Computed values

LaTa2N4 (Cmcm, #63), yttrium substitutional on lanthanum (Y_La), sublattice concentration 1/6
functional: MACE-MPA-0 (machine-learned potential)
substitution energy E_sub: -0.3 eV

SrBi2O6 (P-31m, #162), germanium substitutional on bismuth (Ge_Bi), sublattice concentration 1/6
functional: DFT-PBEsol
substitution energy E_sub: -0.9 eV

HgZnSe2 (P-4m2, #115), arsenic substitutional on selenium (As_Se), sublattice concentration 1/16
functional: r²SCAN+D4
remark: doubtful: it includes the strain energy of another functional's geometry
substitution energy E_sub: 1.6 eV

β-Nb2C (P-31m), Sn substituting for Nb, 1 in 18
functional: MACE-MPA-0 (machine-learned potential)
substitution energy E_sub: 2.5 eV

MgCdZn2O4 (I-4, #82), germanium substitutional on cadmium (Ge_Cd), sublattice concentration 1/5
functional: DFT (r2SCAN)
remark: doubtful
substitution energy E_sub: 1.0 eV

Cd7HgS7Se (Cm, #8), aluminum substitutional on cadmium (Al_Cd) (site 4 of 5), sublattice concentration 1/14
functional: PET-OMAD-S (machine-learned potential)
substitution energy E_sub: -0.7 eV

Y3Sc2In2N7 (R3m), Ti substituting for Y (site 1 of 3), 1 in 9
functional: DFT (LDA)
remark: doubtful: it includes the strain energy of another functional's geometry
substitution energy E_sub: 0.5 eV

Sr9CaSi6 (C2/m, #12), scandium substitutional on strontium (Sc_Sr) (4-fold site), sublattice concentration 1/18
functional: GAM
remark: doubtful: it includes the strain energy of another functional's geometry
substitution energy E_sub: -0.1 eV

Ba2PdAg3Sb4 (P-4m2, #115), copper substitutional on silver (Cu_Ag) (4-fold site), sublattice concentration 1/12
functional: N12
remark: doubtful: it includes the strain energy of another functional's geometry
substitution energy E_sub: -0.1 eV

NbW2S3Te3 (Cm), N substituting for S (site 2 of 3), 1 in 9
functional: r²SCAN+rVV10
substitution energy E_sub: 1.5 eV

Nb4Rh5As5 (I-4, #82), sulfur substitutional on arsenic (S_As) (8-fold site), sublattice concentration 1/15
functional: DFT-PBEsol
substitution energy E_sub: 0.4 eV

Sc4C2Bi (R-3m), Cd substituting for Bi, 1 in 4
functional: PET-MAD-S 1.6 (machine-learned potential)
substitution energy E_sub: 0.5 eV

BaTiBi3 (P6_3/mmc, #194), rubidium substitutional on barium (Rb_Ba), sublattice concentration 1/6
functional: DFT (r2SCAN)
substitution energy E_sub: 1.5 eV

Sr8Sb5Te (I-4, #82), germanium substitutional on antimony (Ge_Sb) (site 1 of 2), sublattice concentration 1/10
functional: hybrid DFT (HSE06)
substitution energy E_sub: 2.1 eV

Fe3Al4 (I4/mmm, #139), osmium substitutional on iron (Os_Fe) (9-fold site), sublattice concentration 1/15
functional: DFT-PBEsol
substitution energy E_sub: 0.1 eV

Y2ZnGeN4 (Pm, #6), sulfur substitutional on nitrogen (S_N) (next to 2 Ge), sublattice concentration 1/16
functional: hybrid DFT (HSE06)
remark: doubtful: it includes the strain energy of another functional's geometry
substitution energy E_sub: -1.6 eV

Mg6GaSn (P4/mmm, #123), aluminum substitutional on tin (Al_Sn), sublattice concentration 1/8
functional: DFT (r2SCAN)
substitution energy E_sub: 0.6 eV

MgY6Ru5 (C2/m, #12), palladium substitutional on ruthenium (Pd_Ru) (site 3 of 3), sublattice concentration 1/10
functional: MACE-MPA-0 (machine-learned potential)
substitution energy E_sub: -1.4 eV

AgZn2MnS4 (I-42m, #121), gallium substitutional on zinc (Ga_Zn), sublattice concentration 1/8
functional: DFT (r2SCAN)
substitution energy E_sub: -0.6 eV

TiNbSi2As2 (P4mm), V substituting for Ti, 1 in 4
functional: PET-OMat-S (machine-learned potential)
substitution energy E_sub: 0.6 eV

TaNbCN (P3m1), O substituting for N (site 3 of 3), 1 in 12
functional: DFT (r2SCAN)
substitution energy E_sub: -1.3 eV

Fe2Al3Si (Fd-3m), Ni substituting for Si, 1 in 4
functional: hybrid DFT (HSE06)
substitution energy E_sub: 1.7 eV

Hf3SnS8 (P2/m, #10), lanthanum substitutional on hafnium (La_Hf) (site 1 of 2), sublattice concentration 1/6
functional: rVV10
substitution energy E_sub: 0.7 eV

CaGeTe2 (R-3m, #166), arsenic substitutional on tellurium (As_Te), sublattice concentration 1/14
functional: DFT (r2SCAN)
substitution energy E_sub: 1.3 eV